Computed values

When Re on Y's site in YAG (Y3Al5O12) (Ia-3d) is calculated with DD-RSH-CAM (remark: spin-orbit coupling matters here, and is left out; less sure for a partly filled d or f shell; the carriers may be the host's own; a charge may not be stable; the host's gap may be too wide), the transition level above valence band (+4/+3) is 0.53 eV and the transition level below conduction band (+4/+3) is 7.55 eV.
We ran r²SCAN molecular dynamics on the O PKA in Si2N2O (sinoite structure, axes c < b < a, PKA bonded to 2 Si, 200-atom supercell, 0 K, recoil about 3° off [010] and 74° from the nearest bond direction, impact parameter 1.6 Å to the Si atom 0.4 Å ahead) (remark: this method missed its lab check in oxides; from the kinematics of one head-on collision with a free atom) and found that its minimum H ion energy to give the threshold recoil (for any lasting damage) is 80.7 eV, its minimum He ion energy to give the threshold recoil (for any lasting damage) is 28.1 eV, its minimum B ion energy to give the threshold recoil (for any lasting damage) is 18.7 eV, its minimum F ion energy to give the threshold recoil (for any lasting damage) is 18.1 eV, its minimum Ar ion energy to give the threshold recoil (for any lasting damage) is 22.0 eV and its minimum As ion energy to give the threshold recoil (for any lasting damage) is 31.0 eV.
When the reaction Al(C2H5)* → Al* + C2H5* on Al-terminated Ni2Al3(10-11) is calculated with harmonic transition-state theory on optB88-vdW//rev-vdW-DF2 (remark: the same calculation in rev-vdW-DF2 missed its lab check on barriers; the barrier may be too low, as DFT didn't follow the whole path), the log10 of the forward rate constant in s⁻¹ (200 °C) is 5.0, the log10 of the forward rate constant in s⁻¹ (300 °C) is 6.3, the log10 of the forward rate constant in s⁻¹ (400 °C) is 7.3 and the log10 of the backward rate constant in s⁻¹ (300 °C, per site at unit coverages) is 3.9.
We ran r²SCAN+rVV10 on single HF molecule + free-standing monolayer h-BN with an 16-atom, four-ring pyrene-shaped pore and 10 rim atoms each terminated by one H (the relaxed defect's two sides differ, and one is called the upper, in its physisorption well on the upper side on the way in) and found that its F-H bond length in the molecule is 0.936 Å, its largest displacement of an atom of the sheet is 0.28 Å and its net spin moment is 0.00 μB.
We ran HSE06 on r²SCAN geometries on an O atom (bonded to 5 Zn at 1.95 to 2.21 Å) in Ga-Zn-O in the amorphous phase (Ga:Zn at. ratio 1:5) (undefected host, quenched structure no. 3) (remark: such values missed their lab check; a learned potential made the glass) and found that its quadrupole coupling C_Q of ¹⁷O is 3.30 MHz.
When the band of the Si-O stretch of O bonded to Mo and Si (mixed with the Mo-O stretch of O bonded to Mo and Si; motion of the slab's own bonds; one mode per cell) at the reacting site after the step O-H* + MoO2Cl2 → O-MoO2Cl* + HCl on Si(111)–OH at 100% coverage of the Si atop sites (in-plane cell area of 1.2 nm²) is calculated with r²SCAN+rVV10 (remark: an idealized termination; the product may have lower forms), the harmonic wavenumber is 506 cm-1 and the harmonic wavenumber with D in place of H is 505 cm-1.
When cyclo[C(CH2O)CHCHCHCH]* + O* → cyclo[C(CHO)CHCHCHCH]* + OH* on Rh(100) is calculated with optB88-vdW//rev-vdW-DF2 (remark: the same calculation in rev-vdW-DF2 missed its lab check), the activation barrier from the separately adsorbed reactants is 1.25 eV.
We ran r²SCAN molecular dynamics on the Mo PKA in MoS2 (2H, bonded to 6 S, 150-atom periodic cell, 0 K, lattice optimised with r2SCAN+rVV10, four-index PKA direction [-0.32 1 -0.68 -0.47], 16° from the closest bond, path 0.7 Å from the S atom lying 2.3 Å ahead) (remark: not checked against measurements) and found that its energy stored in the relaxed damage (after a recoil of 22.6 eV) is 6.01 eV and its energy stored in the relaxed damage (after a recoil of 24.8 eV) is 11.13 eV.